Calculated properties

Compound & Symmetry & System & Method & Remark & Result \\
\hline
ordered Hf$_{0.5}$Zr$_{0.5}$VSeTe$_{3}$ & Pm & - & MVS & - & density of states within about 0.4 eV of the Fermi level 0.518 states/eV per atom; spin polarisation near the Fermi level 67.76 %; largest spin moment on one atom 1.597 μB \\
Ag$_{3}$AsO$_{4}$ (silver arsenate) & P-43n & (001) biaxial strain, ε = -3% & DFT-PBEsol & - & density of states within about 0.4 eV of the Fermi level 0.307 states/eV per atom; energy relative to the unstrained cell 6.915 meV/atom; mean in-plane stress, positive in tension -2.484 GPa \\
ordered FeIn$_{0.125}$Ga$_{0.125}$Al$_{0.75}$ & Fmmm & FM state & BEEF-vdW & - & density of states within about 0.4 eV of the Fermi level 1.122 states/eV per atom; spin polarisation near the Fermi level -62.72 %; largest spin moment on one atom 0.850 μB \\
C$_{18}$H$_{10}$F$_{2}$N$_{2}$O$_{4}$ & P-1 & at 3 gigapascals & PBEsol+D3(BJ) & - & density of states within about 0.4 eV of the Fermi level 0.078 states/eV per atom \\
ordered Ti$_{2}$GaSn$_{2.5}$Ge$_{0.5}$ & Cm & - & LAK & - & density of states within about 0.4 eV of the Fermi level 0.395 states/eV per atom \\
CaUSi$_{4}$ & Pmma & - & DFT (r2SCAN) & not the ground state & density of states within about 0.4 eV of the Fermi level 0.765 states/eV per atom; spin polarisation near the Fermi level 30.01 %; largest spin moment on one atom 1.975 μB \\
NpSi$_{2}$ (neptunium disilicide) & C2/c & - & MS-B86bl & - & density of states within about 0.4 eV of the Fermi level 1.803 states/eV per atom; largest spin moment on one atom 3.594 μB \\
Ca$_{2}$LuAu$_{7}$P$_{3}$ & I-4m2 & - & DFT (r2SCAN) & - & density of states within about 0.4 eV of the Fermi level 0.350 states/eV per atom \\
MoV3S4Se4 & P3m1 & - & SCAN+rVV10 & - & density of states within about 0.4 eV of the Fermi level 0.514 states/eV per atom; spin polarisation near the Fermi level 27.35 %; largest spin moment on one atom 1.112 μB \\
MnFe$_{8}$Pt$_{2}$Pd & Amm2 & - & DFT-PBEsol & not the ground state; doubtful: the cells may differ in a second way, such as a distortion that only some of them made, so their differences needn't come from the stated change & density of states within about 0.4 eV of the Fermi level 1.239 states/eV per atom \\
La$_{4}$FeCuCo$_{2}$Ge$_{8}$ & Cm & at 2.5 gigapascals & vdW-DF2 & - & density of states within about 0.4 eV of the Fermi level 0.574 states/eV per atom \\
CdSn2S3 & I4/mmm & I4/mmm order & hybrid DFT (HSE06) & - & density of states within about 0.4 eV of the Fermi level 0.039 states/eV per atom \\
MoZr$_{3}$Se$_{6}$Te$_{2}$ & P3m1 & at 4.5 gigapascals & rev-vdW-DF2 & - & density of states within about 0.4 eV of the Fermi level 0.373 states/eV per atom \\
VNbTaO$_{6}$ & P4$_{2}$nm & - & WC & not the ground state & density of states within about 0.4 eV of the Fermi level 0.364 states/eV per atom; spin polarisation near the Fermi level 43.43 %; largest spin moment on one atom 2.197 μB \\
PuRu$_{2}$Si$_{2}$ & Fmmm & (001) biaxial strain, ε = +1.2% & optB86b-vdW & not the ground state & density of states within about 0.4 eV of the Fermi level 1.658 states/eV per atom; largest spin moment on one atom 4.878 μB \\
Y$_{5}$ScNi$_{2}$Zn$_{4}$ & C2/m & (001) biaxial strain, ε = +3% & DFT (r2SCAN) & - & density of states within about 0.4 eV of the Fermi level 0.656 states/eV per atom; energy relative to the unstrained cell 14.85 meV/atom; mean in-plane stress, positive in tension 3.697 GPa \\